When the reaction CoCp2(g) + SiCl4(g) + 3 H2(g) → CoSi(s) + 2 CpH(g) + 4 HCl(g) is calculated with ωB97M-V with measured sublimation enthalpies and rev-vdW-DF2's formation energy of the solid (remark: this method missed its lab check), the ΔH(298 K) of reaction is 1.07 eV.

We ran ωB97M(2) with measured sublimation enthalpies on the reaction 3 MoO2Br2(g) + 8 CH3OH(g) → Mo(s) + 2 MoOBr3(g) + 8 HCHO(g) + 4 H2(g) + 4 H2O(g) (remark: the same calculation in ωB97M-V missed its lab check) and found that its ΔH(298 K) of reaction is 7.71 eV.

When the reaction 5 MoO2Br2(g) + 8 SiHCl3(g) + 18 H2(g) → Mo5Si3(s) + 5 SiBr2(g) + 24 HCl(g) + 10 H2O(g) is calculated with CCSD(T) with measured sublimation enthalpies and rev-vdW-DF2's formation energy of the solid, the ΔH(298 K) of reaction is 12.63 eV.

When the reaction TiF4(g) + 7/2 SiCl4(g) + 15/2 H2(g) → TiSi2(s) + SiHF3(g) + 1/2 SiF2(g) + 14 HCl(g) is calculated with ωB97M(2) with measured sublimation enthalpies and rev-vdW-DF2's formation energy of the solid (remark: the same calculation in ωB97M-V missed its lab check), the ΔH(298 K) of reaction is 9.44 eV.

We ran CCSD(T) with measured sublimation enthalpies and rev-vdW-DF2's formation energy of the solid on the reaction NiCp(NO)(g) + 5 SiH2Cl2(g) → NiSi2(s) + CpH(g) + 3 SiCl2(g) + 4 HCl(g) + NH3(g) + H2O(g) and found that its ΔH(298 K) of reaction is 3.05 eV.

We ran ωB97M-V with measured sublimation enthalpies on the reaction 2 WOF4(g) + B2H6(g) → W(s) + WO2F2(g) + 2 BF3(g) + 3 H2(g) (remark: this method missed its lab check) and found that its ΔH(298 K) of reaction is -4.20 eV.

We ran ωB97M-V with measured sublimation enthalpies on the reaction Ru(EtCp)(dmpd)(g) + 13/3 HCHO(g) → Ru(s) + 7 C2H2(g) + 13/3 CO(g) + 22/3 H2(g) (dmpd: 2,4-dimethylpentadienyl) (remark: this method missed its lab check) and found that its ΔH(298 K) of reaction is 15.68 eV.

When the reaction Ir(C2H4)2(acac)(g) + 9/2 CH3OH(g) → Ir(s) + Hacac(g) + 9/2 HCHO(g) + 4 CH4(g) (Hacac: acetylacetone (enol), acac: acetylacetonate) is calculated with ωB97M(2) with measured sublimation enthalpies (remark: the same calculation in ωB97M-V missed its lab check), the ΔH(298 K) of reaction is 0.25 eV.

We ran CCSD(T) with measured sublimation enthalpies on the reaction 1/3 AlH3(N(CH3)3)(g) + 1/3 [CuI]3(g) → Cu(s) + 1/3 AlI3(g) + 1/3 N(CH3)3(g) + 1/2 H2(g) and found that its ΔH(298 K) of reaction is -0.42 eV.

We ran ωB97M(2) with measured sublimation enthalpies on the reaction Ni(Me-amd)2(g) → Ni(s) + 1/2 C2H4(g) + 4 HCN(g) + 3 CH4(g) (Me-amd: N,N'-dimethylacetamidinate) (remark: the same calculation in ωB97M-V missed its lab check) and found that its ΔH(298 K) of reaction is 2.64 eV.

We ran ωB97M(2) with measured sublimation enthalpies and rev-vdW-DF2's formation energy of the solid on the reaction Sc(N(CH3)2)3(g) + 3 SiH2I2(g) → ScSi(s) + 2 SiHI3(g) + 3 CH3NCH2(g) + 7/2 H2(g) (remark: the same calculation in ωB97M-V missed its lab check) and found that its ΔH(298 K) of reaction is 2.10 eV.